r2SCAN gives the (310) surface of Hf4ZrN5 [I4/m] (ending in Hf4ZrN5 over Hf4ZrN5) a mean of the two principal surface stresses (tension positive) of 4.6 N/m.